A two-dimensional (2D) nanosheet of Pb$_{2}$SBr$_{2}$ (#63) (1 monolayer) was studied in mBEEF, where its EA equals 3.41 eV.

PdPtRhTi (#2) was studied in PBEsol, where its bulk elastic modulus equals 246 GPa.

Within WC, a neutral Tl-on-Lu antisite (8-fold site) in Lu5Tl3 (P63/mcm) (32-atom cell) is found to have a mean density of states in a window of roughly ±0.4 eV centred on E$_{F}$ of 0.966 states/eV per atom.

Within HSE06, the (11$\bar{2}$0) surface plane of Sn$_{2}$Pb$_{3}$STe$_{4}$ (#160) (6.7 Å thick film) is found to have a calculated band gap E$_{g}$ of 0.81 eV.

A lead-for-bismuth substitution (site 1 of 2) in SiBi$_{4}$Te$_{7}$ (#164) (sublattice concentration 1/16) was studied in rVV10, where its substitutional energy equals 0.03 eV.

Ge$_{8}$Se$_{2}$TeS$_{5}$ (#8) was studied in HSE06 (remark: doubtful), where its strong optical absorption onset E$_{onset}$ at 10 μm⁻¹ equals 0.992 eV, its reflectance at 589 nm equals 61.35 %, its refractive index at a wavelength of 589 nm equals 5.857, its absorption index k at 589 nm equals 3.687, its refractive index at a wavelength of 193 nm equals 1.323 and its absorption index k at 193 nm equals 2.125.

Within PBEsol, the (010) surface plane of IrAsTe (#29) (12.3 Å thick film) is found to have an EA of 4.52 eV.

Within r2SCAN, the (101) surface plane of Al$_{2}$CuSe$_{4}$ (#121) (14.3 Å thick film) is found to have a mean density of states in a window of roughly ±0.2 eV centred on E$_{F}$ of 0.700 states/eV per atom.

A (100) film of RuIr2Co (about 8 Å thick ({110} on the underlying tetragonal axes), with Ni for the outermost Ru) was studied in PBEsol (remark: doubtful), where its mean nearest-neighbour distance equals 2.520 angstrom, its thickness d from the bottommost to the topmost atom equals 5.428 angstrom and its substituent–host nearest-neighbor distance in the film equals 2.505 angstrom.

Within r2SCAN, the (110) surface plane of Co$_{4}$Fe$_{5}$ (#139) (5.9 Å thick film) is found to have a net spin moment of 2.45 μB per atom.

Within LDA, the (10-10) surface of MgPdF6 (R-3) (7.2 Å film) is found to have a calculated band gap E$_{g}$ of 0.00 eV.

Within PBEsol, SrBF$_{5}$ (#38) is found to have a CBM effective mass of 0.55 m_e.

The (110) surface plane of AlCu$_{2}$Ta (#99) (6.0 Å thick film) was studied in HISS, where its mean density of states in a window of roughly ±0.2 eV centred on E$_{F}$ equals 0.374 states/eV per atom.

Within r²SCAN+rVV10, Cu substituting for Cr (site 1 of 2) in Cr3C2 (Cmcm) (1 in 18) is found to have a mean density of states in a window of roughly ±0.4 eV centred on E$_{F}$ of 0.705 states/eV per atom.

ordered W$_{0.75}$Mo$_{0.25}$ (#139) was studied in HSE06 (remark: doubtful: it includes the strain energy of another functional's geometry), where its formation enthalpy equals 0.00 eV/atom.

When PbFe0.5Nb0.5O3 (alloy, rhombohedral perovskite, R3) is measured, the ordered moment is 0.8 μB (polycrystal, for Fe, 77 K, neutron diffraction). Pb2FeNbO6 (I4/mmm) was studied in HSE06 (remark: not the ground state), where its highest spin magnetic moment among all atomic sites equals 4.185 Bohr magnetons.

The (10$\bar{1}$0) surface plane of Mo$_{3}$V$_{3}$Sb$_{2}$ (#155) (4.1 Å thick film) was studied in r²SCAN+SOC, where its work function Φ equals 4.07 eV.

Within HISS, Zr$_{2}$Se (#194) is found to have a mean density of states in a window of roughly ±0.2 eV centred on E$_{F}$ of 0.392 states/eV per atom.

Within PBEsol, the (110) surface plane of Heusler AlPd$_{2}$Ti (6.6 Å thick film) is found to have a work function Φ of 4.27 eV.

The (10$\bar{1}$0) surface plane of GaMg$_{2}$ (#155) (6.2 Å thick film) was studied in HSE12, where its mean density of states in a window of roughly ±0.2 eV centred on E$_{F}$ equals 0.330 states/eV per atom.

A germanium-for-gallium substitution in Al$_{2}$GaBN$_{4}$ (#82) (sublattice concentration 1/5) was studied in PBEsol, where its calculated maximum gap around the Fermi energy equals 2.897 eV and its calculated E$_{gap}$ (HOMO-LUMO) equals 0.000 eV.

CaPd2Sn (P63/mmc) was studied in SOGGA, where its mean density of states in a window of roughly ±0.4 eV centred on E$_{F}$ equals 0.510 states/eV per atom.

MgRb$_{2}$Cl$_{2}$Br$_{2}$ (#139) was studied in HSE06, where its formation enthalpy equals -1.97 eV/atom.

Within vdW-DF-cx, a ruthenium-for-molybdenum substitution in WC-type MoP (sublattice concentration 1/27) is found to have a mean density of states in a window of roughly ±0.4 eV centred on E$_{F}$ of 0.411 states/eV per atom.